First-principles data

tetragonal Bi1 Cu1 Fe1 (P4/nmm) (+1.6% [001] uniaxial strain) was studied in vdW-DF-C09, where its density of states within about 0.2 eV of the Fermi level equals 0.391 states/eV per atom, its spin polarisation near the Fermi level equals -6.90 % and its largest spin moment on one atom equals 2.454 μB.
Within mBEEF, cubic Ag7 Ir1 (Fm-3m) (lattice parameters set to IrPd7 values) is found to have a density of states within about 0.2 eV of the Fermi level of 0.376 states/eV per atom.
Mn4CoPtNi4 (P4/m) was studied in DFT (PBEsol) (remark: not the ground state), where its density of states within about 0.2 eV of the Fermi level equals 1.014 states/eV per atom, its spin polarisation near the Fermi level equals 33.41 % and its largest spin moment on one atom equals 2.968 μB.
hexagonal Ga3 Ir2 Ru1 Sc3 (P-62m) was studied in DFT (PBEsol) (remark: doubtful), where its density of states within about 0.2 eV of the Fermi level equals 0.767 states/eV per atom.
Ce2Se2BrCl (P-4m2) (-1% uniaxial strain along [001]) was studied in DFT (PBEsol), where its density of states within about 0.2 eV of the Fermi level equals 2.883 states/eV per atom, its spin polarisation near the Fermi level equals 97.70 %, its largest spin moment on one atom equals 0.931 μB, its energy relative to the unstrained cell equals 1.050 meV/atom and its uniaxial stress, positive in tension equals -1.202 GPa.
monoclinic Nb1 S4 Se2 Sn2 (C2/m) (under biaxial strain of +1.5% in the (001) plane) was studied in HSEsol, where its density of states within about 0.2 eV of the Fermi level equals 0.177 states/eV per atom.
Nb4Al3 (I4/mmm) (+1.5% biaxial strain in the (001) plane) was studied in r2SCAN meta-GGA, where its density of states within about 0.2 eV of the Fermi level equals 0.857 states/eV per atom, its energy relative to the unstrained cell equals 6.000 meV/atom and its mean in-plane stress, positive in tension equals 3.884 GPa.
tetragonal Ag1 Al4 Ni3 (P-4m2) was studied in SCAN, where its density of states within about 0.2 eV of the Fermi level equals 0.331 states/eV per atom.
hexagonal Ni5 Si1 (P-62m) was studied in r2SCAN meta-GGA, where its density of states within about 0.2 eV of the Fermi level equals 1.190 states/eV per atom.
Within HSE06 hybrid DFT, orthorhombic Ag1 Ni2 Sn1 (Ama2) (at a pressure of 6 GPa) is found to have a density of states within about 0.2 eV of the Fermi level of 0.393 states/eV per atom.
Within r2SCAN meta-GGA, monoclinic Co6 Fe1 Pt2 (C2/m) is found to have a density of states within about 0.2 eV of the Fermi level of 0.790 states/eV per atom, a spin polarisation near the Fermi level of -63.77 % and a largest spin moment on one atom of 2.978 μB.
Within LAK, tetragonal Mo6 Nb1 Ti1 (P4/mmm) (+4.5% [110]/[001] shear strain) is found to have a density of states within about 0.2 eV of the Fermi level of 0.565 states/eV per atom.
SrLaSn4 (P2/m) was studied in DFT (PBEsol) (remark: doubtful), where its density of states within about 0.2 eV of the Fermi level equals 0.508 states/eV per atom.
Within HISS, Nb5Se4 (I4/m) (+1.5% uniaxial strain along [100]) is found to have a density of states within about 0.2 eV of the Fermi level of 0.372 states/eV per atom.
Within DFT-LDA, tetragonal Al3 La2 Ni4 Zn1 (P-4m2) is found to have a density of states within about 0.2 eV of the Fermi level of 0.781 states/eV per atom.
Within OFR2, cubic As1 Te1 (Fm-3m) is found to have a density of states within about 0.2 eV of the Fermi level of 0.499 states/eV per atom and a mean Fermi velocity of 15.31 10⁵ m/s.
cubic Ga1 Ir2 Sc1 (Fm-3m) was studied in optB86b-vdW, where its density of states within about 0.2 eV of the Fermi level equals 0.110 states/eV per atom, its shear modulus (Hill average) equals 96.98 GPa, its Young's modulus (Hill average) equals 251.5 GPa, its elastic constant C11 equals 312.1 GPa, its elastic constant C12 equals 152.9 GPa and its elastic constant C44 equals 110.7 GPa.
Within DFT (PBEsol), tetragonal Co1 Ni3 Ru6 (P4mm) is found to have a density of states within about 0.2 eV of the Fermi level of 1.363 states/eV per atom, a spin polarisation near the Fermi level of -5.27 % and a largest spin moment on one atom of 0.776 μB.
Within vdW-DF-cx, tetragonal Fe1 Ga3 Rh2 (P4/mmm) is found to have a density of states within about 0.2 eV of the Fermi level of 0.434 states/eV per atom.
Within vdW-DF3-opt2, Te (Pm-3m) (at 6 GPa) is found to have a density of states within about 0.2 eV of the Fermi level of 0.504 states/eV per atom and a mean Fermi velocity of 16.83 10⁵ m/s.
tetragonal Ru1 V7 (I4/mmm) was studied in TASK, where its density of states within about 0.2 eV of the Fermi level equals 1.036 states/eV per atom.
tetragonal Cu1 Ir1 Ti2 Zr2 (P4/mmm) was studied in WC, where its density of states within about 0.2 eV of the Fermi level equals 0.604 states/eV per atom.
Within LDA+U, cubic Ba1 Cr1 O6 Sn1 Sr1 (F-43m) is found to have a density of states within about 0.2 eV of the Fermi level of 0.655 states/eV per atom, a spin polarisation near the Fermi level of 83.10 % and a largest spin moment on one atom of 2.478 μB.
tetragonal Au2 Pb1 Sb1 (P4/mmm) was studied in HSE06 hybrid DFT, where its density of states within about 0.2 eV of the Fermi level equals 0.398 states/eV per atom and its mean Fermi velocity equals 12.26 10⁵ m/s.